Calculated properties

formula & symmetry & case & method & remark & result \\
\hline
amorphous InGaZnO4 of low density (5.24 g/cm³) & - & O atom (bonded to 1 In, 1 Ga and 2 Zn; 3.46 Å from the defect) at an O vacancy holding one H (charge -1; as H on metal; the missing O was bonded to 1 In, 1 Ga and 1 Zn; nearest metals Zn at 1.5 Å, Ga at 1.9 Å, In at 2.2 Å, Zn at 2.7 Å and In at 3.1 Å) & HSE06 on r2SCAN geometries & such values missed their lab check; a learned potential made the glass; metals trap two of the electrons, and in HSE06 such forms are almost never as stable as charge +1 & quadrupole coupling C_Q of ¹⁷O 3.00 MHz \\
clean InP(001) with the (2×4) mixed-dimer reconstruction & - & reaction H2O(g) → OH* + H* (dissociative adsorption; OH goes to the In atom and H to the P atom) at the two atoms of one dimer (bare In and bare P), A = 2.77 nm² per surface cell & transition-state theory on HSE06-D3(BJ)//r2SCAN+rVV10 & r2SCAN+rVV10 missed its lab check on barriers & log10 of the rate of crossing the barrier in s⁻¹ (from the gas at 1 Torr, per free site, 400 °C) 0.1; log10 of the rate of crossing the barrier in s⁻¹ (from the gas at 1 Torr, per free site, 550 °C) 0.6; log10 of the rate of crossing the barrier in s⁻¹ (from the gas at 1 Torr, per free site, 700 °C) 1.0; log10 of the rate constant of crossing the barrier in s⁻¹ (from the adsorbed state, 400 °C) 6.1; log10 of the rate constant of crossing the barrier in s⁻¹ (from the adsorbed state, 550 °C) 7.3; log10 of the rate constant of crossing the barrier in s⁻¹ (from the adsorbed state, 700 °C) 8.1 \\
CH3NCH2(ads) on Si-terminated TiSi2(111), C54 phase & - & - & detailed balance with unit sticking on RPBE//rev-vdW-DF2 & the same calculation in rev-vdW-DF2 missed its lab check on binding energies & log10 of the desorption rate constant in s⁻¹ (200 °C) 10.8; log10 of the desorption rate constant in s⁻¹ (300 °C) 12.0; log10 of the desorption rate constant in s⁻¹ (400 °C) 12.9 \\
CHCOH* on Cu(111) & - & - & r2SCAN+rVV10//rev-vdW-DF2 & the same calculation in rev-vdW-DF2 missed its lab check & adsorption energy (negative if bound) -2.41 eV; formation energy (against CH4(g), H2O(g) and H2(g)) 3.58 eV \\
W in place of one Mo atom 4.6 Å below the Mo(100) surface & - & - & BEEF-vdW on rescaled rev-vdW-DF2 geometries & the same calculation in rev-vdW-DF2 missed its lab check on pure metals & substitution energy (W taken from solid W, Mo returned to solid Mo) 0.02 eV \\
Ta & Im-3m & unsupported Ø 1.09 nm nanowire with [110] axial orientation, made, 24 atoms per unit cell & r²SCAN & this method missed its lab check on elements' work functions; magnetic here, unlike the bulk, perhaps spuriously & work function 3.70 eV \\
gaseous hafnium tetraiodide (HfI4) & - & Hf atom (bonded to 4 I), molecule in vacuo & HSE06 ΔSCF on r2SCAN+rVV10 geometries & its lab check passed, but lacked some of these elements; less sure for a transition metal in a compound & core-level Hf 4f7/2 binding-energy shift (relative to Hf bonded to 4 Cl in gaseous HfCl4) -0.93 eV \\
the gas-phase dissociative electron attachment e⁻ + Ti(tBu)Cl3 → TiCl3⁻ + tBu & - & - & r2SCAN-D4//ωB97X-D3(BJ) & not checked against measurements & thermochemical threshold energy at 0 K 0.14 eV \\
alpha-quartz SiO2 & - & P_Si–V_O center, charge 0, spin 1/2, about C1 symmetry, nucleus: Si with 3 O at 1.64 Å, with the most spin & r2SCAN on HSE06 geometries & - & net spin on the atom (in its Voronoi cell) 0.414 electrons \\
PF3 adsorbed on Ru/Si-terminated CsCl-type RuSi(110) & - & - & detailed balance with unit sticking on optB88-vdW//rev-vdW-DF2 & the same calculation in rev-vdW-DF2 missed its lab check on binding energies & log10 of the desorption rate constant in s⁻¹ (200 °C) 1.3; log10 of the desorption rate constant in s⁻¹ (300 °C) 3.9; log10 of the desorption rate constant in s⁻¹ (400 °C) 5.7 \\
gaseous SiFI3⁺ & - & doublet, cation of: fluorotriiodosilane & ωB97X-D3(BJ) & - & Si-F distance 1.567 Å; shortest Si-I distance (center to ligand) 2.328 Å; longest Si-I distance (center to ligand) 2.433 Å; smallest F-Si-I angle 110 degrees; largest F-Si-I angle 115 degrees; smallest I-Si-I angle 82 degrees \\
SiC & F-43m & As on Si's site at the extrinsic stacking fault on (111), charge +1 & r²SCAN & - & Bader charge of As (on the site nearest the fault plane) 1.41 e; distance from As to its nearest atom (on the site nearest the fault plane) 1.923 Å; Bader charge of As (far from the fault) 1.38 e; distance from As to its nearest atom (far from the fault) 1.927 Å \\
Ti(cyclo[CCHCHCHCH])Cp adsorbed on Al-terminated Al3Ti(110) & - & - & r2SCAN+rVV10//rev-vdW-DF2 & the same calculation in rev-vdW-DF2 missed its lab check & formation energy (against Ti(s), CH4(g) and H2(g)) 10.65 eV \\
Ge-Ge bond cleavage by HF in the germanium cluster model Ge(GeH3)(OH)2-GeH3 in water & - & 3 added explicit waters, c(etchant) = 1 mol/L, along the associative path & LC-ωPBE-D3(BJ)/SMD//B3LYP-D4 & this method missed its lab check; in ωB97M-V/SMD it lies below a neighboring minimum, so is no barrier from that side & Gibbs energy of the first transition state relative to the separated reactants (Ge-F forms and 2 H transfers, 25 °C) 53.7 kJ/mol \\
Nb5Ga13 intermetallic & Cmmm & at the r2SCAN equilibrium geometry, lattice constants ordered c < a < b & r2SCAN+SOC & - & product ρλ of resistivity and mean free path (constant mean free path, along a) 27.0 ×10⁻¹⁶ Ω m²; product ρλ of resistivity and mean free path (constant mean free path, along b) 47.5 ×10⁻¹⁶ Ω m²; product ρλ of resistivity and mean free path (constant mean free path, along c) 21.6 ×10⁻¹⁶ Ω m²; product ρλ of resistivity and mean free path (constant mean free path, from the conductivity's mean over directions) 28.7 ×10⁻¹⁶ Ω m² \\
bare Ru(0001) surface & - & reaction Hf(NMe2)4 → C8H23HfN4* + H* (by C-H scission; Hf(NMe2)4 = tetrakis(dimethylamido)hafnium) at a full inhibitor layer of HCOOH (bound by HCOOH → CHO2* + ½ H2; 7.6 per nm²), less one molecule per cell,, A = 1.57 nm² per cell & r2SCAN+rVV10 & the inhibitors move aside, over an unknown barrier & reacting C-H distance at the transition state 1.57 Å; reacting H-Ru distance at the transition state 1.78 Å; reacting C-Ru distance at the transition state 4.13 Å \\